1. Pt8Cu3Ag5 (space group R-3m): r2SCAN+rVV10 G 69 GPa, Young's modulus (Y) 187 GPa